Simulation summary

r²SCAN+rVV10 gives C16H14O4 (Cc) an avg. Bader charge (C) of 0.23 e, an avg. Bader charge (H) of 0.07 e and an avg. Bader charge (O) of -1.18 e.